DFT results

At the HSE06+BSE level, MgTiF6 [Fm-3m] (on the lattice of MgZrF6) shows a binding energy of the lowest direct exciton of 3.722 eV, an energy of the lowest bright exciton of 4.176 eV and a refractive index at 589 nm with excitons of 1.577.

According to vdW-DF-cx, Cd5SSe3Te [I4mm] has a formation energy of -0.47 eV/atom.

At the PET-OMAD-S (machine-learned potential) level, InGa2Al2As5 (indium gallium aluminum arsenide) [Imm2] (remark: without LO-TO splitting) shows a highest zone-center phonon frequency of 349 cm-1.

According to DFT-r2SCAN, Ba2Bi2O2Te3 [C2/m] has a mean electronic relative permittivity of 10.20 and a long-wavelength refractive index (mean over directions) of 3.194.

According to r2SCAN-L, Cs2KTlF4 (cesium potassium thallium fluoride) [Cm] has a hole mass (harmonic mean over directions) of 1.076 m_e and an energy of mixing from Cs3TlF4 and K3TlF4 in the R3m structure of 31.07 meV/atom.

According to DFT-HSE06, Cu2HfS3 (copper hafnium sulfide) [P2_1/m] has a computed band gap of 1.29 eV.

According to G0W0+BSE, C2HgN2S2 [P2_1/c] has a binding energy of the lowest direct exciton of 1.247 eV, an energy of the lowest bright exciton of 4.168 eV and a refractive index at 589 nm with excitons of 1.963.

At the DFT-PBEsol level, Be2C3 [Pnnm] shows an elastic Debye temperature of 1129 K.

According to r2SCAN-L, Sn2GeSi [Pmm2] has a formation energy of 0.12 eV/atom.

According to DFT-HSE06, hexagonal Gd2O3 [P-3m1] (+3.38% shear deformation between [1-100] and [0001]) has a net magnetic moment of 2.80 μB/atom.

At the DFT-PBEsol level, Ba2In2O5 (barium indium oxide) [P4/mmm] shows a lowest optical phonon at the zone centre (negative if imaginary) of 44.16 cm⁻¹.

At the DFT-PBEsol level, the Sc-Hf-Pd compound Sc2HfPd [P4/mmm] (keeping the Sc2HfCu lattice) shows a phonon-limited resistivity at 300 K of 37.7 μΩ cm.

According to mBEEF, YAgAs [P63/mmc] (remark: doubtful: it relaxed to a cell whose proportions differ from the given one's by over 8%) has a formation energy of -0.79 eV/atom.

According to DFT-r2SCAN, W2MoGeC4 [P3m1] (under biaxial strain of +0.5% in the (11-20) plane) has a volume of 12.6 Å³/atom.

At the HSEsol level, the Mo-Al compound Mo3Al5 [Fmm2] (keeping the Ti3Al5 lattice) shows a computed band gap of 0.00 eV.

According to DFT-r2SCAN, Al2SnSe (aluminum tin selenide) [I-42d] (under biaxial strain of +1% in the (110) plane) has an energy relative to the unstrained cell of 1.845 meV/atom and a mean in-plane stress, positive in tension of 1.085 GPa.

According to PBEsol+DMFT, NbSi (niobium silicide) [P2_13] has a largest lasting moment of a d shell in the paramagnet of 0.083 μB, a largest instantaneous moment of a d shell of 1.723 μB and a mass enhancement of the quasiparticles of 1.075.

At the DFT-PBEsol level, InGaPSb [Cc] shows a formation energy of -0.17 eV/atom.

According to DFT (LDA), the La-Au-Sn compound LaAuSn [P6_3mc] (+2% equibiaxial strain in (0001), other strain components zero) (remark: doubtful: the average over energy may be far from the value at the Fermi level itself, and can even change the other way) has a density of states within about 0.2 eV of the Fermi level of 0.248 states/eV per atom.

At the ωB97X level, PbSeS [Ima2] shows a computed band gap of 4.55 eV.

At the DFT (LDA) level, Mg3HgTe4 [Pm] shows a hole mass (harmonic mean over directions) of 0.280 m_e.

According to SevenNet-l3i5 (machine-learned potential), Ga4NP2Sb [P-4m2] has a volume of 20.1 Å³/atom.

At the r2SCAN+rVV10 level, Ca3In2Ge (calcium indium germanide) [Cmmm] shows a formation energy of -0.61 eV/atom.

According to BEEF-vdW, V3Si (vanadium silicide) [P4/mmm] has a density of states within about 0.2 eV of the Fermi level of 0.998 states/eV per atom and a mean Fermi velocity of 2.266 10⁵ m/s.